Calculated properties

Calculations on a surface Ir atom (bonded to 9 Ir, and to N of the adsorbate; 1.2 Å below the adsorbate-free surface's top heavy atom) beside reacted SiH2(NMe2)2 (split into C4H12N2Si (on Ir and O), H (on O) and H (on Ir)) on Ir(111), with a quarter layer of O in fcc hollows (2×2) (coverage 0.98 per nm²) with r2SCAN ΔSCF on r2SCAN+rVV10 geometries (remark: its lab check passed, but had no case like this; other products may be lower) yield an Ir 4f7/2 core-level binding energy relative to EF (calibrated against one experimental peak) of 60.75 eV, an Ir 4f7/2 binding energy shift relative to the substrate peak of -0.06 eV, an initial-state contribution to the Ir 4f7/2 core-level shift relative to the substrate peak of -0.15 eV and a final-state contribution to the Ir 4f7/2 core-level shift relative to the substrate peak of 0.09 eV.